First-principles data

Calculations on the etch step (*Ge)2(*SiH)Ge• + CH3Cl(g) → (*Ge)2(*SiH)GeCl + CH3(g) (the dangling bond taking Cl from CH3Cl) on Si0.5Ge0.5(100)-(2×1), with one H on each dimer atom (1.22 nm² cell) with HSE06-D3(BJ)//r2SCAN+rVV10 (remark: its k-points omit Γ, so the gap may be too wide; one random arrangement of the alloy) yield a vacuum-aligned lowest unoccupied level of the product slab, free of gaseous products of -3.54 eV. With harmonic transition-state theory on rev-vdW-DF2, we obtain for the reaction Mo(CH2CHCH2)Cp(CO)2* → Mo(CH2CCH2)Cp(CO)2* + H* on Mo(321) precovered with 1.8 (Cp) per nm² (A = 1.67 nm²) (remark: this method missed its lab check on clean surfaces' barriers; may be too fast, as any rise to the separated fragments isn't counted) a log10 of the reactive uptake coefficient at 300 °C, excluding site blocking by the layer of 0.0. With RPBE on r2SCAN+rVV10 geometries, we obtain for single Ga atom on suspended single-layer InSe with one V_Se in the top face (remark: not checked against measurements; a trap on the path costs more to leave) an Ea for penetration of the sheet from above, from the landing site of 1.55 eV and a ΔE‡ for upward passage through the sheet, relative to the landing site on the lower face of 1.67 eV. Calculations on Hf on Si's site next to interstitial Li in α-quartz SiO2 [P3221] (charge 0, spin 1/2, about C2 symmetry, nucleus: O with 1 Si at 1.60 Å and 1 Hf at 1.94 Å, 1.94 Å from the atom with the most spin, mean of 2 alike) with HSE (remark: this charge is never the stable one) yield a smallest-magnitude principal value of the ¹⁷O hyperfine tensor of -3.86 MHz, an oxygen-17 hyperfine interaction tensor eigenvalue with the middle absolute value of -5.99 MHz, a ¹⁷O A-tensor eigenvalue of largest magnitude of -8.20 MHz and a core-polarisation term of the isotropic ¹⁷O HFCC of -0.19 MHz. Calculations on the aqueous cleavage of the Al-O bond of AlF2(H2O)-OAl(OH)2(H2O) (a cluster model of Al2O3) by HCl (3 further explicit waters, etchant at 1 mol/L, its parts already together, a path on which the metal first binds the new group) with ωB97M-V/SMD//B3LYP-D4 (remark: this method missed its lab check; the change with temperature is unreliable; the metal has fewer neighbors than in many solids, so may react far more easily than its film; the metal may hold too few waters; ωB97M-V's barriers on metals are below measured ones; forms with a further bridge, which can be much lower, were left out) yield a free energy of activation ΔG_act (80 °C, max. rise from reactants or any prior minimum) of 62.4 kJ mol⁻¹ and a log10 k (Eyring, per bond, k in s⁻¹, 80 °C, 1 M preassociated etchant) of 3.6. With r2SCAN with HSE06 band edges, we obtain for substitutional Er on the Ba site in rhombohedral BaTiO3 (remark: a further charge may be stable; this method missed its lab check) a max. stable charge state q of 1 e and a lowest stable charge state q of 0.00 e. With HSE06 on r2SCAN+rVV10 geometries, we obtain for layered hexagonal (held flat) AlN with Mg on 12.5% of the cation sites and Hf on 12.5% of the cation sites, with the dopants filling whole columns along c (Al36Mg6Hf6N48 periodic cell, no epitaxial constraint, relaxed lattice) (remark: this method missed its lab check) a calculated electronic band gap (counting any defect levels) of 3.41 eV. With HSE06 ΔSCF on r2SCAN+rVV10 geometries, we obtain for a surface O atom (bonded to 3 Hf, and to C of the adsorbate; 1.0 Å below the adsorbate-free surface's top heavy atom) beside intact adsorbed COS on hydroxylated monoclinic HfO2(-111) surface (2.3 terminal OH/nm², 2.3 bridging OH/nm²) (adsorption density 0.76 nm⁻²) (remark: its lab check passed, but had no case like this; at best metastable, as a reacted form is lower) an O 1s binding energy (referenced to the vacuum level of the adsorbate-free surface, calibrated to one measured line) of 537.46 eV and an oxygen 1s core-electron binding energy shift (ΔCEBE) from the same level in the substrate of 2.26 eV. Calculations on an O atom (bonded to 3 In and 1 Ga; 3.33 Å from the defect) at an O vacancy with one H 4.0 Å away (charge -1; as H on metal; the missing O was bonded to 2 In and 2 Zn; the metals nearest to the vacant site are Ga at 1.6 Å, In at 1.6 Å, Zn at 2.1 Å, Ga at 3.2 Å and Zn at 3.4 Å) in amorphous In-Ga-Zn-O (In:Ga:Zn = 3:1:1) with LAK on r2SCAN geometries (remark: such values missed their lab check; a learned potential made the glass; it may ionize in a larger cell; metals trap two of the electrons, and in HSE06 such forms are almost never as stable as charge +1) yield a ¹⁷O quadrupole coupling constant (C_Q) of -2.68 MHz. Calculations on an O atom (bonded to 4 Zn; 3.22 Å from the defect) at an O vacancy holding one H (charge -1; as H on metal; the missing O was bonded to 2 In and 2 Zn; nearest metals Zn at 2.1 Å, In at 2.2 Å, In at 2.3 Å, Zn at 2.8 Å and Zn at 3.0 Å) in amorphous In-Zn oxide (In:Zn = 1:3) with LAK on r2SCAN geometries (remark: such values missed their lab check; a learned potential made the glass; it may ionize in a larger cell; metals trap two of the electrons, and in HSE06 such forms are almost never as stable as charge +1) yield a ¹⁷O quadrupole coupling constant (C_Q) of -1.36 MHz. With TASK, we obtain for a Ga vacancy near the interface of Al2SiO5 on GaN(0001) (4.1 Å into the GaN from interface 2, the N face, (000-1), of GaN against Al2SiO5, at a site bonded to 4 N) (remark: one site in one model; the defect moves or rebonds away from this site; includes a wider rearrangement of the stack; not converged with the cell's size; an unsure charge correction; the same calculation in HSE06 missed its lab check) a Hubbard U of the defect level, U_eff, with q = +3 as the middle charge state of 0.13 eV. Calculations on Zr at the Σ9 symmetric tilt grain boundary with [1-10] tilt axis and (221) habit plane in fcc Rh (0.87 nm² per solute atom) with GGA-PBEsol (remark: the same calculation in r2SCAN missed its lab check) yield a segregation energy at the most stable site, relative to a substitutional site in bulk Rh (negative = favorable segregation) of -0.47 eV. Calculations on an O atom (bonded to 1 In and 2 Ga; 2.93 Å from the defect) at interstitial H (charge -1; as a hydroxyl; nearest metals Ga at 2.4 Å, Ga at 2.6 Å, Ga at 2.6 Å, In at 2.7 Å and In at 3.4 Å) in amorphous indium gallium oxide with an atomic In:Ga ratio of 1:1 with r²SCAN (remark: not checked against measurements; a learned potential made the glass; metals trap two of the electrons, and in HSE06 such forms are almost never as stable as charge +1; without the cell's charged background, about 0.2 eV higher per unit of positive charge; with the core hole its sign may differ) yield an O 1s BE shift (initial state only) vs. mean O BE of the defect-free film of 0.26 eV and a change in the atom's initial-state O 1s binding energy on introducing the defect of 0.02 eV. Calculations on the gas-phase dissociative ionization e⁻ + Si(NMe2) → Si + NMe2⁺ (rearranged) + 2 e⁻ with ωB97M-V//ωB97X-D3(BJ) (remark: not checked against measurements) yield a thermodynamic energy threshold E_thr at 0 K of 9.69 eV. Calculations on the Co-Ti pair (Co on Cu's site and Ti on Cu's site) in Cu [Fm-3m] (108-site supercell, 4.39 Å apart, on lattice sites 4.37 Å apart, sharing 2 host neighbours) with r²SCAN (remark: this method missed its lab check on indium's pairs in Cu and Ag; a lower filling of the d orbitals may be missing) yield a pair binding energy (positive when binding is favorable) of 0.015 eV. Calculations on polar orthorhombic (Pca21) HfO2 with Ca on 6.25% of the cation sites and compensating vacancies on 3.12% of the O sites (film constrained in plane to the (111) net of the polar phase, biaxially strained by 0%, own lowest-energy orientation, alloy modeled by one Hf30Ca2O62 SQS) with r2SCAN+rVV10 yield an average volume per cation of 33.47 Å^3 and a half the trace of the in-plane stress tensor (tensile positive) of 0.2 GPa. With r2SCAN ΔSCF on r2SCAN+rVV10 geometries, we obtain for an O atom (bonded to 2 O) of intact adsorbed O3 on bare GaAs(110) (coverage 0.74 per nm²) (remark: its lab check passed, but had no case like this; at best metastable, as a reacted form is lower; a bond of the surface opens; less sure, as electrons probably drifted into a level that the hole pulls down) an O 1s binding energy (referenced to the vacuum level of the adsorbate-free surface, calibrated to one measured line) of 538.31 eV. Calculations on an O atom (bonded to 3 Ga; 3.54 Å from the defect) at an O vacancy (charge +2; the missing O was bonded to 2 Ga and 1 Zn; nearest metals Ga at 1.8 Å, Zn at 2.5 Å, Ga at 2.6 Å, Ga at 2.7 Å and Ga at 3.4 Å) in amorphous gallium zinc oxide with an atomic Ga:Zn ratio of 1:1 with r²SCAN (remark: not checked against measurements; a learned potential made the glass; includes a lasting rearrangement of the glass; without the cell's charged background, about 0.2 eV higher per unit of positive charge; with the core hole its sign may differ) yield an O 1s BE shift (initial state only) vs. mean O BE of the defect-free film of 0.33 eV and a change in the atom's initial-state O 1s binding energy on introducing the defect of 0.05 eV. Calculations on an unsupported (0001) film of hexagonal (P-3m1) La2O3, 4 cation layers thick (NH for O, 3 per face per 53 Å² cell, 2×2 periodicity, orientation indexed to a = 3.9 Å, b = 3.9 Å, c = 6.1 Å) with r2SCAN on r2SCAN+rVV10 geometries (remark: not checked against measurements; sensitive to the arrangement of H) yield a size of the vacuum-level shift from one face to the other of 0.00 eV. With PBEsol ΔSCF on HSE06+D3(BJ) geometries, we obtain for an O atom (bonded to 3 Hf at 2.07 to 2.23 Å; 0.0 Å from the defect's centre; 1.6 Å into the amorphous HfO2 from the interface) at an O dangling bond (backed by three Hf) (charge -1; 1.6 Å into the amorphous HfO2 from the interface) in a stack of monolayer WS2 capped with amorphous HfO2 (remark: atoms' shifts narrowly missed their lab check; one small model of the interface) an EB(O 1s, with defect) − EB(O 1s, same atom without defect) of -2.24 eV, an O 1s chemical shift due to initial-state effects, relative to the same atom in the defect-free system of -1.49 eV and a final-state component of the O 1s CLS vs. the same atom in the defect-free cell of -0.75 eV. With LAK on r2SCAN geometries, we obtain for an In atom (bonded to 5 O; 3.16 Å from the defect) at interstitial H (charge -1; as H on metal; nearest metals Zn at 1.7 Å, In at 1.9 Å, Zn at 2.6 Å, In at 3.2 Å and In at 3.3 Å) in amorphous In-Ga-Zn-O (In:Ga:Zn = 5:1:3) (remark: such values missed their lab check, which had only other elements; a learned potential made the glass; usually not the lowest form at this charge; includes a lasting rearrangement of the glass) a QCC C_Q for In-115 of -240 MHz. With HSE06+D3(BJ), we obtain for V_Mo near the a-HfO2/1L-MoS2 interface (3.0 Å into the 2D MoS2 monolayer from interface 1, 6 S nearest neighbours) (remark: one site in one model; includes a wider rearrangement of the stack; the carrier is trapped on other atoms nearby; not converged with the cell's size; this method missed its lab check; includes rebonding) a vertical transition level εv(+2 → +1) above the monolayer MoS2 valence band maximum of 1.63 eV, a relaxation energy after the vertical transition from charge +2 to +1 of 0.76 eV, a vertical transition level εv(+1 → +2) above the monolayer MoS2 valence band maximum of 0.58 eV, a relaxation energy after the vertical transition from charge +1 to +2 of 0.29 eV and a ΔQ between the relaxed geometries of charge states +2 and +1 of 18.2 amu^½ Å. With rev-vdW-DF2//r2SCAN+rVV10, we obtain for the reaction H2 → H* + H* (dissociative adsorption) on clean (111) surface of Pd (surface supercell of 1.05 nm²) (remark: r2SCAN+rVV10 missed its lab check on barriers; its electronic state is in doubt) an activation energy with respect to the adsorbed reactant of 0.03 eV, a ΔE‡ measured from the infinitely separated reactants of -0.20 eV, a reverse activation barrier Ea(rev) of 0.86 eV and an overall energy barrier (largest rise from any state to a later one) of 0.03 eV. With LDA, we obtain for zinc blende ZnS doped with 8.33% Mg on the cation sites (fully relaxed, single Zn44Mg4S48 SQS) (remark: not checked against measurements) a relative energy with respect to the wurtzite phase of -5.4 meV per formula unit. Calculations on an O vacancy holding one H in amorphous In-Ti oxide (In:Ti = 5:1) (mean over sites, Fermi level at the conduction band minimum, against ½O2 and ½H2) with HSE06 (relaxed in HSE06) (remark: a learned potential made the glass; not checked against measurements; single trapped electrons weren't searched, and may be lower in hybrids; some of its traps are shallow in r2SCAN, and may ionise in a larger cell; at some sites another trap is over 1 eV lower) yield an E^f (q = -1) of 4.50 eV. Calculations on the gas-phase ligand exchange RuOF4 + TiCl4 → RuOClF3 + TiCl3F with PBE0-D3(BJ)//ωB97X-D3(BJ) (remark: not checked against measurements) yield an enthalpy change of the reaction at 298 K of -63.5 kJ mol⁻¹. With LAK on r2SCAN geometries, we obtain for an H atom (neighbours Ga at 1.60 Å (which has 4 O); nearest O at 2.52 and 2.60 Å) at interstitial H (charge -1; as H on metal; nearest metals Ga at 1.6 Å, Ga at 2.3 Å, Ga at 3.0 Å, Ga at 3.1 Å and Ga at 3.2 Å) in amorphous Ga2O3 (remark: such values missed their lab check, which had only other elements; a learned potential made the glass; usually not the lowest form at this charge) a quadrupolar coupling C_Q(²H) of 0.075 MHz and an electric-field-gradient (EFG) asymmetry η of 0.09. With GGA-PBEsol, we obtain for MgAl2O4 [Fd-3m] (spinel structure, in tension along [110], other stresses relaxed) a true tensile stress at 1% strain of 2.57 GPa, a true tensile stress at 2.5% strain of 6.17 GPa, a true tensile stress at 5% strain of 11.5 GPa, a true tensile stress at 7.5% strain of 15.9 GPa, a true tensile stress at 10% strain of 19.3 GPa and a true tensile stress at 12.5% strain of 21.4 GPa. With HSE, we obtain for a V_O–Cl complex near the interface of Al2O3 with As-terminated In0.5Ga0.5As(001) (1.0 Å from the upper As-terminated (001) face of In0.5Ga0.5As, interface 1, into amorphous Al2O3) (remark: one site in one model; one charge is only metastable; the glass itself may hold the carrier; this method missed its lab check) a (+1/0) charge transition level above the VBM of In0.5Ga0.5As of 0.88 eV. With r2SCAN+rVV10, we obtain for a surface Al atom (bonded to 3 N, and to C of the adsorbate; level with the adsorbate-free surface's top heavy atom; one of 2 alike) beside adsorbed Pt(MeCp)Me3 (with a ligand detached from its metal) on bare AlN(10-10) surface (adsorption density 1.08 nm⁻²) (remark: partly dissociated, with a bond stretched by over 18%) a smallest bonded Al–N distance of 1.79 Å, a max. Al-N bond distance of 1.91 Å and a bond length between surface Al and adsorbate C of 2.14 Å. Calculations on an O atom (bonded to 1 In and 2 Ga at 1.79 to 2.10 Å) in amorphous indium gallium oxide with an atomic In:Ga ratio of 1:2 (defect-free quenched configuration #6) with r²SCAN (remark: such values missed their lab check; a learned potential made the glass; the sign means little, as η is near 1) yield a ¹⁷O quadrupole coupling constant (C_Q) of 4.58 MHz and an electric-field-gradient (EFG) asymmetry η of 1. With ωB97M-V/SMD//B3LYP-D4, we obtain for F⁻ attack on the Si-Si bond of SiH3-SiH3 in aqueous solution (silicon cluster model) (4 added explicit waters, c(etchant) = 1 mol/L, along the associative path) (remark: this method missed its lab check) a Gibbs energy ΔG of the post-reactive complex relative to the reactants at infinite separation (25 °C) of -42.6 kJ mol⁻¹.